First-principles data

Lu2InSe in #166 by DFT-PBEsol => formation energy -1.0 eV/atom
HfWTi2C4 in #160 by RPA@r2SCAN => formation energy -0.7 eV/atom
C49-titanium disilicide by r2SCAN+D3(BJ) => formation energy -0.6 eV/atom [observed: TiSi2 (orthorhombic, Fddd): formation enthalpy -0.62 eV/atom]
ordered Ta1.5Nb0.5VC3 in #99 by DFT-HSE06 => formation energy -0.6 eV/atom
Nb3W3Mo3MnFe2 in Imm2 by SevenNet-0 (machine-learned potential) => formation energy 0.0 eV/atom
ordered Mg0.2Hg0.4Zn0.4S in #119 by DFT-PBEsol => formation energy -0.7 eV/atom
Cs2HgSnTe4 in #121 by DFT (LDA) => formation energy -0.6 eV/atom
Ca4TeSIBr in #10 by r2SCAN+D3(BJ)-ATM+SOC => formation energy -1.8 eV/atom
ordered YSi0.5Ge1.5 in #20 by rev-vdW-DF2 (remark: doubtful: it includes the strain energy of another functional's geometry) => formation energy -0.6 eV/atom
CrCoSe2 in #162 by BLYP (remark: doubtful: it includes the strain energy of another functional's geometry) => formation energy -0.1 eV/atom
scheelite-type lanthanum arsenate by r2SCAN+D3(BJ)-ATM => formation energy -2.6 eV/atom [observed: LaAsO4 (P21/c): formation enthalpy -1556.9 kJ/mol (298 K)]
VRe2 in I4/mmm by RPA@r2SCAN => formation energy -0.2 eV/atom
ZnPb2S3 in Immm by MACE-MPA-0 (machine-learned potential) => formation energy -0.5 eV/atom
BaSe2O6 in #146 by r2SCAN+D3(BJ) => formation energy -1.2 eV/atom
ordered MoOI3.5Br0.5 in #1 by rVV10 => formation energy -1.0 eV/atom
CaRhCoP2 in #119 by r2SCAN+rVV10 => formation energy -1.0 eV/atom